Computed values

Crystal  System  Method  Remark  Result
proton-transfer transition state of the gas-phase ligand exchange Ga(C2H5)3 + CH3C(O)OH → Ga(CH3C(O)O)(C2H5)2 + C2H6  singlet path  ωB97X-D3(BJ)  -  imaginary frequency magnitude 1188 1/cm; net Hirshfeld charge on the first reactant moiety 0.01 e
Ru(10-10) with a terrace F density of 1.1 per nm²  etch step *Ru + *F → RuF(g) (the Ru is an adatom, and takes F from the terrace), 0.92 nm² cell  r2SCAN+rVV10  not checked against measurements; r2SCAN+rVV10's magnetism here may be an artefact  ΔE_r for forming the adsorbed products, before they desorb 0.05 eV; ΔE_r to the lowest-energy adsorbed product found -0.30 eV